Task: estimate the HSE06-D3(BJ) on r²SCAN+rVV10 geometries result for an antiparallel bilayer of GaSe-type AlS on PtS2 sliding from AbC AccA to AbC BaaB stacking (sites lettered from the bottom, anions in capitals, strained to a common lattice) (remark: not checked against measurements).
Answer: change in the electrostatic potential rise from the vacuum below to the vacuum above -58.4 mV and half the magnitude of the change in 2D out-of-plane polarization on switching 0.258 pC/m

Task: estimate the HSE06-D3(BJ) on r²SCAN+rVV10 geometries result for ZrSSe(Se-Zr-S)/HfSe2 on sliding AbC AcB → AbC BaC, ZrSSe on top and its atoms listed from the bottom (sites lettered from the bottom, anions in capitals, strained to a common lattice) (remark: not checked against measurements).
Answer: change in the electrostatic potential rise from the vacuum below to the vacuum above -114.9 mV and half the magnitude of the change in 2D out-of-plane polarization on switching 0.509 pC/m

Q: What does HSE06-D3(BJ) on r²SCAN+rVV10 geometries give for a bilayer of GaSe-type Ga2SSe (S-Ga-Ga-Se from the bottom) on SnS2 sliding from AbC AccA to AbC BaaB stacking (sites lettered from the bottom, anions in capitals, strained to a common lattice) (remark: not checked against measurements)?
A: The change in the electrostatic potential rise from the vacuum below to the vacuum above is -21.4 mV and the half the magnitude of the change in 2D out-of-plane polarization on switching is 0.095 pC/m.

Q: What does rev-vdW-DF2 give for α-In2Se3-structured Ga2Te3 bilayer, back to back with the fourfold sides outermost, AbBcA BaCcB → AbBcA CbAaC sliding (sites lettered from the bottom, anions in capitals) (remark: not checked against measurements; rough, as the gap is nearly or fully closed; a layer's own planes slip at some shifts, so it may keep its form only by symmetry)?
A: The change in the electrostatic potential rise from the vacuum below to the vacuum above is -29.3 mV and the half the magnitude of the change in 2D out-of-plane polarization on switching is 0.130 pC/m.